{"compound": "Rb2IBrF2", "space_group": "Cmcm", "method": "GGA-PBEsol", "aggregate compressional wave velocity VP [km/s]": 2.653, "aggregate shear-wave velocity VS [km/s]": 1.294, "Debye temperature derived from elastic moduli [K]": 142.9}
{"compound": "iron", "space_group": "Fm-3m", "method": "PET-OMAD-S (machine-learned potential)", "aggregate compressional wave velocity VP [km/s]": 7.743, "aggregate shear-wave velocity VS [km/s]": 4.584, "Debye temperature derived from elastic moduli [K]": 705.0, "experimental value": "Fe (Im-3m): longitudinal speed of sound 5.85 km/s (293 K, isotropic solid); Fe (phase not stated): transverse speed of sound 3240 m/s, or 3.24 km/s (polycrystal, 293 K, isotropic, unbounded solid), Debye temperature 453 K (calorimetric, average over temperature range)"}
{"compound": "ordered In0.25Al0.5Ga0.25P0.25Sb0.75", "space_group": "Cm", "method": "PET-OMat-S (machine-learned potential)", "aggregate compressional wave velocity VP [km/s]": 4.352, "aggregate shear-wave velocity VS [km/s]": 2.453, "Debye temperature derived from elastic moduli [K]": 264.3}
{"compound": "Sr2TiAlO6", "space_group": "Fm-3m", "method": "PET-OMAD-S (machine-learned potential)", "aggregate compressional wave velocity VP [km/s]": 7.528, "aggregate shear-wave velocity VS [km/s]": 4.238, "Debye temperature derived from elastic moduli [K]": 625.3}
{"compound": "ordered Ga0.5Al0.5As0.75Sb0.25", "space_group": "Cmm2", "method": "GGA-PBEsol", "aggregate compressional wave velocity VP [km/s]": 4.999, "aggregate shear-wave velocity VS [km/s]": 2.850, "Debye temperature derived from elastic moduli [K]": 325.6}
{"compound": "ordered Ta0.75Nb0.25CoSi", "space_group": "P-43m", "method": "LDA", "aggregate compressional wave velocity VP [km/s]": 6.378, "aggregate shear-wave velocity VS [km/s]": 3.566, "Debye temperature derived from elastic moduli [K]": 488.2}
{"compound": "FrTl2NbSe3S", "space_group": "Cm", "method": "GGA-PBEsol", "aggregate compressional wave velocity VP [km/s]": 2.133, "aggregate shear-wave velocity VS [km/s]": 1.065, "Debye temperature derived from elastic moduli [K]": 111.4}
{"compound": "ordered CaGa1.5Al0.5", "space_group": "Cm", "method": "GGA-PBEsol", "aggregate compressional wave velocity VP [km/s]": 4.985, "aggregate shear-wave velocity VS [km/s]": 2.960, "Debye temperature derived from elastic moduli [K]": 354.8}
{"compound": "Ba2ScAsO6", "space_group": "Fm-3m", "method": "SevenNet-0 (machine-learned potential)", "aggregate compressional wave velocity VP [km/s]": 6.455, "aggregate shear-wave velocity VS [km/s]": 3.715, "Debye temperature derived from elastic moduli [K]": 518.4}
{"compound": "ZrPtCoAl", "space_group": "F-43m", "method": "PET-OMat-S (machine-learned potential)", "remark": "not the ground state", "aggregate compressional wave velocity VP [km/s]": 4.640, "aggregate shear-wave velocity VS [km/s]": 2.075, "Debye temperature derived from elastic moduli [K]": 277.6}
{"compound": "La3GaO", "space_group": "Pm-3m", "method": "PET-OMAD-S (machine-learned potential)", "aggregate compressional wave velocity VP [km/s]": 3.719, "aggregate shear-wave velocity VS [km/s]": 1.774, "Debye temperature derived from elastic moduli [K]": 204.1}
{"compound": "MoNbPd4", "space_group": "Pmmm", "method": "GGA-PBEsol", "aggregate compressional wave velocity VP [km/s]": 5.700, "aggregate shear-wave velocity VS [km/s]": 2.975, "Debye temperature derived from elastic moduli [K]": 402.9}
{"compound": "ordered AgAlSe1.5S0.5", "space_group": "C2", "method": "LDA", "aggregate compressional wave velocity VP [km/s]": 3.930, "aggregate shear-wave velocity VS [km/s]": 1.906, "Debye temperature derived from elastic moduli [K]": 226.4}
{"compound": "PdNi2Ga", "space_group": "P4/mmm", "method": "GGA-PBEsol", "aggregate compressional wave velocity VP [km/s]": 5.467, "aggregate shear-wave velocity VS [km/s]": 2.753, "Debye temperature derived from elastic moduli [K]": 399.4}
{"compound": "Ba4Au2CuAgAs4", "space_group": "Imm2", "method": "GGA-PBEsol", "aggregate compressional wave velocity VP [km/s]": 3.689, "aggregate shear-wave velocity VS [km/s]": 2.108, "Debye temperature derived from elastic moduli [K]": 235.3}
{"compound": "CsKLi2ZrSe4", "space_group": "P2", "method": "GGA-PBEsol", "aggregate compressional wave velocity VP [km/s]": 2.675, "aggregate shear-wave velocity VS [km/s]": 1.481, "Debye temperature derived from elastic moduli [K]": 158.7}
{"compound": "Hf2RuCu", "space_group": "Fm-3m", "method": "PET-OMat-S (machine-learned potential)", "aggregate compressional wave velocity VP [km/s]": 4.087, "aggregate shear-wave velocity VS [km/s]": 1.799, "Debye temperature derived from elastic moduli [K]": 234.7}
{"compound": "Na2LiSb", "space_group": "F-43m", "method": "MACE-MPA-0+D3(BJ) (machine-learned potential)", "aggregate compressional wave velocity VP [km/s]": 4.353, "aggregate shear-wave velocity VS [km/s]": 2.517, "Debye temperature derived from elastic moduli [K]": 298.5}
{"compound": "HfScAu8Zn2", "space_group": "P-1", "method": "GGA-PBEsol", "aggregate compressional wave velocity VP [km/s]": 3.593, "aggregate shear-wave velocity VS [km/s]": 1.597, "Debye temperature derived from elastic moduli [K]": 208.6}
{"compound": "luzonite-type In0.25Ga0.75N", "method": "GGA-PBEsol", "aggregate compressional wave velocity VP [km/s]": 6.709, "aggregate shear-wave velocity VS [km/s]": 3.698, "Debye temperature derived from elastic moduli [K]": 531.3}
{"compound": "NbPtAl", "space_group": "F-43m", "method": "PET-MAD-S 1.6 (machine-learned potential)", "aggregate compressional wave velocity VP [km/s]": 5.139, "aggregate shear-wave velocity VS [km/s]": 2.625, "Debye temperature derived from elastic moduli [K]": 331.2}
{"compound": "Cd3Al3SbAs2Se3", "space_group": "Cm", "method": "GGA-PBEsol", "aggregate compressional wave velocity VP [km/s]": 4.311, "aggregate shear-wave velocity VS [km/s]": 2.248, "Debye temperature derived from elastic moduli [K]": 252.2}
{"compound": "BeHg3Te3S", "space_group": "R3m", "method": "GGA-PBEsol", "aggregate compressional wave velocity VP [km/s]": 3.014, "aggregate shear-wave velocity VS [km/s]": 1.446, "Debye temperature derived from elastic moduli [K]": 158.4}
{"compound": "MnCu2Al3", "space_group": "Cmmm", "method": "GGA-PBEsol", "aggregate compressional wave velocity VP [km/s]": 6.122, "aggregate shear-wave velocity VS [km/s]": 3.324, "Debye temperature derived from elastic moduli [K]": 474.4}
{"compound": "CdAlInSeTe3", "space_group": "P1", "method": "GGA-PBEsol", "aggregate compressional wave velocity VP [km/s]": 3.056, "aggregate shear-wave velocity VS [km/s]": 1.730, "Debye temperature derived from elastic moduli [K]": 181.7}
{"compound": "InMgF3", "space_group": "Pm-3m", "method": "PET-MAD-S 1.6 (machine-learned potential)", "aggregate compressional wave velocity VP [km/s]": 5.019, "aggregate shear-wave velocity VS [km/s]": 2.777, "Debye temperature derived from elastic moduli [K]": 386.1}
{"compound": "NbOsP", "space_group": "F-43m", "method": "MACE-MPA-0 (machine-learned potential)", "aggregate compressional wave velocity VP [km/s]": 5.130, "aggregate shear-wave velocity VS [km/s]": 1.682, "Debye temperature derived from elastic moduli [K]": 220.2}
{"compound": "ordered LaSn0.75Ge0.25", "space_group": "Cm", "method": "GGA-PBEsol", "aggregate compressional wave velocity VP [km/s]": 4.006, "aggregate shear-wave velocity VS [km/s]": 2.245, "Debye temperature derived from elastic moduli [K]": 240.1}
{"compound": "Rb3SO4F", "space_group": "P-43m", "method": "SevenNet-l3i5 (machine-learned potential)", "aggregate compressional wave velocity VP [km/s]": 3.657, "aggregate shear-wave velocity VS [km/s]": 2.052, "Debye temperature derived from elastic moduli [K]": 247.6}
{"compound": "ordered Zr1.5Ti0.5N2O", "space_group": "Amm2", "method": "GGA-PBEsol", "remark": "doubtful: it relaxed to a cell whose proportions differ from the given one's by over 8%", "aggregate compressional wave velocity VP [km/s]": 7.191, "aggregate shear-wave velocity VS [km/s]": 3.091, "Debye temperature derived from elastic moduli [K]": 407.5}
{"compound": "Ti4Si3Ge", "space_group": "Cm", "method": "GGA-PBEsol", "aggregate compressional wave velocity VP [km/s]": 7.494, "aggregate shear-wave velocity VS [km/s]": 4.354, "Debye temperature derived from elastic moduli [K]": 586.1}
{"compound": "pyrite-type nickel diphosphide", "method": "r²SCAN", "aggregate compressional wave velocity VP [km/s]": 7.905, "aggregate shear-wave velocity VS [km/s]": 4.842, "Debye temperature derived from elastic moduli [K]": 670.3}